Simulation summary

DFT-r2SCAN gives TaMgAsS (P6₃mc) (NM calculation) a calculated energy gap of 0.20 eV.

DFT-r2SCAN predicts that La₂Al₂O₆H (Fmm2) (NM calculation) has a ΔH_f of -2.96 eV/atom.

DFT-r2SCAN gives AlFeB (Cmcm) a maximum atomic magnetic moment μ_max of 1.54 Bohr magnetons, a magnetisation μ_0M of 0.57 T, an absolute DOS spin polarization at E_F of 20 % and a magnetic energy difference ΔE = E_other − E_FM (lowest-energy other order) of 33 meV per magnetic atom.

rev-vdW-DF2 gives SnHgF₆ (R3̄) an average volume per atom of 15.2 Å3/atom.

DFT-r2SCAN predicts that Mg₃Sc (Amm2) has a ΔH_f of 0.00 eV/atom.

DFT-r2SCAN gives Tl₄CdPt₃Cs₂ (P6/mmm) a ΔH_f of -0.28 eV/atom.

DFT (LDA) predicts that ZrNi2Si2 (I4/mmm) has a μ_s (repulsion due to spin fluctuations) of 0.13.

r²SCAN+rVV10 predicts that the KSiHS (101) surface (Pnma) has a surface energy γ of 0.32 J m-2.

DFT-r2SCAN predicts that GaTh₂LaAs₂ (Imm2) has a ΔH_f of -1.27 eV/atom.

HSE06+D3 predicts that NbSe₂I₂ (P1̄) has a calculated E_g^dir of 1.74 eV, a density of 5.99 g/cc and a decomposition energy (negative if stable) of -42 meV atom⁻¹.

DFT-r2SCAN gives LaZnGa (Pnma) (species: N2) an exothermicity of the N₂ uptake reaction of 4.69 eV per molecule and a first-step gravimetric N₂ capacity of 1.7 %.

DFT-r2SCAN gives the Sn₄PdRh₂Mg₂ (0001) surface (P3m1) an E_ad of H using r²SCAN of -0.03 eV, a r2SCAN E_ad(CO) of -1.00 eV and an E_ads(H) − E_ads(CO) (r²SCAN) of 0.96 eV.

DFT-r2SCAN gives HfO2: monoclinic HfO2 with 3 H added, in charge state +1, structure a3944b an energy difference ΔE with respect to the starting configuration of -1.31 eV.

r²SCAN+rVV10 predicts that ZnCdSe₂ (P4̄m2) has a ΔH_f of -0.55 eV/atom.

DFT-r2SCAN gives PtLa₂Ge (P4/mmm) a ΔH_f of -0.95 eV/atom.

band alignment in G0W0 (on r²SCAN's bands) predicts that the Be₂TeSe (112̄0) surface (R3m) has a G0W0 ionization potential of 6.32 eV and a G0W0 electron affinity of the most stable surface of 3.22 eV.

r²SCAN+rVV10 gives lithium bismuthate (C2/m) a net magnetic moment μ of 0.00 μB/atom.

r²SCAN+rVV10 predicts that BiCdO2Br (P21/m) has an average volume per atom of 19.7 Å3/atom.

DFT-PBEsol predicts that K4Na5Lu9O18 (C2/m) has an ionisation energy of a hydrogen-like donor of 30.17 meV, a donor Bohr radius of 15.0 angstrom and a static dielectric constant for point-charge screening of 15.7.

DFT-r2SCAN gives Cd₂EuP₂ (P3̄m1) an elongation of the Wulff shape of 1, a flatness of the equilibrium crystal shape of 1.1, a percentage of total facet area from the dominant form in the equilibrium morphology of 82 %, a Wulff-averaged surface energy of 0.55 J m-2, a formation energy of a 5-nanometer particle of -0.645 eV/atom and a sphericity of the Wulff shape of 0.84.

DFT-HSE06 gives MgPbGe₂Cl₁₄ (P3̄) a calculated energy gap of 2.82 eV.

DFT-r2SCAN predicts that AcCu3Zn2 (P6/mmm) has a density of 8.75 g/cc, a decomposition energy (negative if stable) of 54 meV atom⁻¹, a cohesive energy of the solid of 3.19 eV/atom and a density of states at the Fermi energy of 0.49 per eV per atom.

DFT-r2SCAN gives Hf₄N₅ (I4/m) a density of 11.53 g/cc, a decomposition energy (negative if stable) of 33 meV atom⁻¹, a cohesive energy of the solid of 7.34 eV/atom and a density of states at the Fermi energy of 0.16 per eV per atom.

DFT-r2SCAN predicts that Pd3Tl (Fm-3m) has a density of 13.11 g/cc, a cohesive energy of the solid of 3.81 eV/atom and a density of states at the Fermi energy of 0.406 per eV per atom.

DFT-r2SCAN predicts that NaLuO2 (I41/amd) has a static dielectric constant of 18.5.

DD-RSH-CAM with spin-orbit coupling predicts that AlCdAsSe (R3m) has a calculated DD-RSH-CAM minimum direct gap minus fundamental gap of 0.00 eV.

r²SCAN+rVV10 predicts that ZnBa₂AsN (P4/mmm) has a density of 5.70 g/cc, a cohesive energy of the solid of 3.57 eV/atom and a density of states at the Fermi energy of 0.211 per eV per atom.

r²SCAN+rVV10 gives RuLaSi (P4/nmm) a density of 6.98 g/cc, a cohesive energy of the solid of 6.08 eV/atom and a density of states at the Fermi energy of 0.73 per eV per atom.

G₀W₀@r²SCAN (with r²SCAN's spin-orbit coupling added) gives Zn₄CdCl₁₀ (R3̄m) a calculated E_g^dir (G0W0+SOC) of 6.31 eV and a calculated energy of the minimum direct gap above E_g in G₀W₀ with SO coupling of 0.00 eV.

DFT-r2SCAN predicts that La₈Sb₇ (Fm3̄m) has an average volume per atom of 37.0 Å3/atom.

VASP (PBEsol) predicts that 10^20.11 cm⁻³ Ga-doped Ge–5 at.% Si grown at a temperature of 700 °C (remark: an upper limit) has a log10 of the compensating charge concentration in cm⁻³ of 12.

DFT-r2SCAN predicts that PaTmO₄ (P4/mmm) has a density of 10.24 g/cc.